First-principles data

Formula	Space group	System	measured	Theory	Remark	Result
W(110) on top of LiAlO2(100) (γ-LiAlO2 structure)	-	-	-	r2SCAN+rVV10	-	interface spacing 1.94 Å
Cu2(PO4)(OH)	P21/c	at 300 K	-	r²SCAN	-	anharmonic linewidth/frequency (heat-capacity-weighted, %) 4.6
ordered W0.5Mo0.5Se2	P-3m1, trigonal	-	-	HSE06 + SOC	-	intrinsic Seebeck coefficient along the a axis at 600 K 82 μV K⁻¹; undoped thermopower at 600 K with ∇T along c -1058 μV K⁻¹; undoped thermopower at 900 K with ∇T along c -568 μV K⁻¹
NiPt2	P21/c	-	-	r2SCAN + SOC	-	Ni orbital moment for magnetization along [1 0 0.58] 0.020 μ_B; orbital moment μL of Ni for b-axis magnetisation 0.014 μ_B
PX-phase lead titanate	-	Ho atom occupying a Pb lattice site	-	r2SCAN with HSE06 band edges	further charges may be stable; 4f levels left out	charge-state transition level (+/0) under the CBM 0.11 eV
Ti4Nb2In	C2/m, monoclinic	-	-	r2SCAN + SOC	-	Nb orbital moment for magnetization along [0.02 0 1] -0.010 μ_B; In orbital moment for magnetization along [0.02 0 1] -0.003 μ_B
LiAm2O3	Immm, orthorhombic	-	-	r²SCAN	-	CIELAB chroma C* 11
VRh2Zn	Pmmm, orthorhombic	-	-	r2SCAN + SOC	-	orbital moment per V atom (M ∥ c) 0.016 μ_B; orbital magnetic moment of vanadium with spins along the a axis 0.002 μ_B
BaZn3Sn4O12	Im-3, cubic	Cr_Sn, in the growth that favours it most	-	r2SCAN with HSE06 band edges	-	formation energy in the +1 charge state with the Fermi level at the valence band maximum -0.12 eV; formation energy in the 0 charge state with the Fermi level at the valence band maximum 1.30 eV
V3TeBr4Cl3	P1, triclinic	-	-	r2SCAN+U+rVV10	-	magnetic moment 0.5 μ_B/atom
BiCuOTe (bismuth copper oxytelluride)	P4/nmm, tetragonal	-	band gap 0.4 eV (approximate value)	GW (G₀W₀@HSE06)	-	calculated VBM–CBM gap 0.6 eV
SrAlON	Pca21, orthorhombic	-	-	r²SCAN	signs depend on the cell's orientation	Pockels coefficient r13 -0.20 pm/V